DFT results

monoclinic PdTeI₂ [P2₁/m] by r2SCAN+D3(BJ) => electronic DOS in a window of about ±0.4 eV centered on the Fermi energy 0.183 states/eV per atom
monoclinic ordered Cu₂Al₀.₅Ga₀.₅S₃ [Cm] by DFT (LDA) => electronic DOS in a window of about ±0.4 eV centered on the Fermi energy 0.509 states/eV per atom
orthorhombic Sc₃Hf₂AlRh₆ [Immm], -3.6% biaxial strain in the (010) plane, other dimensions held by AM05 => electronic DOS in a window of about ±0.4 eV centered on the Fermi energy 0.594 states/eV per atom
tetragonal HfTa₂Nb₃C₆ [P4/mmm] by DFT (LDA) => electronic DOS in a window of about ±0.4 eV centered on the Fermi energy 0.341 states/eV per atom
orthorhombic Ni₃O₄ [Cmmm] by DFT-r2SCAN (remark: not the ground state; doubtful) => electronic DOS in a window of about ±0.4 eV centered on the Fermi energy 0.823 states/eV per atom
hexagonal WS₂O [P6/mmm] by DFT-r2SCAN => electronic DOS in a window of about ±0.4 eV centered on the Fermi energy 0.344 states/eV per atom, maximum zone-centre phonon frequency ω_max of the modelled cell 536.9 cm⁻¹
monoclinic FePt₂Mn [C2/m] by DFT-PBEsol => electronic DOS in a window of about ±0.4 eV centered on the Fermi energy 1.007 states/eV per atom, spin polarisation in the vicinity of the Fermi level -10.93 %, maximum zone-centre phonon frequency ω_max of the modelled cell 253.5 cm⁻¹, maximum spin magnetic moment on a single atom 3.347 μB
hexagonal ordered ZrAgAl₀.₅Ga₀.₅ [P6̄m2] by DFT-HSE06 => electronic DOS in a window of about ±0.4 eV centered on the Fermi energy 0.488 states/eV per atom
orthorhombic Nb₃Fe₃Ni₃In₂Ga [Imm2] by DFT (LDA) => electronic DOS in a window of about ±0.4 eV centered on the Fermi energy 0.898 states/eV per atom, spin polarisation in the vicinity of the Fermi level -6.98 %, maximum spin magnetic moment on a single atom 1.086 μB
PtPd2Zn [Pmmm], on the lattice of PtPd2Al by vdW-DF-cx => electronic DOS in a window of about ±0.4 eV centered on the Fermi energy 0.838 states/eV per atom
orthorhombic FePd₄Au [Pmmm] by DFT-HSE06 => electronic DOS in a window of about ±0.4 eV centered on the Fermi energy 0.429 states/eV per atom, spin polarisation in the vicinity of the Fermi level -40.09 %, maximum spin magnetic moment on a single atom 3.744 μB
monoclinic Ag₃CuIn₂ [Pm] by HISS (remark: doubtful) => electronic DOS in a window of about ±0.4 eV centered on the Fermi energy 0.212 states/eV per atom
Ta₃AlC₂ MAX phase, +1.5% uniaxial strain along [1-100], other dimensions held by N12 => electronic DOS in a window of about ±0.4 eV centered on the Fermi energy 0.220 states/eV per atom
hexagonal ZrNbTiN₃ [P6₃22] by HISS => electronic DOS in a window of about ±0.4 eV centered on the Fermi energy 0.405 states/eV per atom
hexagonal Ta₂VN₃ [P6̄2c] by LAK => electronic DOS in a window of about ±0.4 eV centered on the Fermi energy 0.215 states/eV per atom
tetragonal Pd₃CoAg₂ [P4/mmm] by rVV10 => electronic DOS in a window of about ±0.4 eV centered on the Fermi energy 0.817 states/eV per atom, spin polarisation in the vicinity of the Fermi level -52.34 %, maximum spin magnetic moment on a single atom 2.003 μB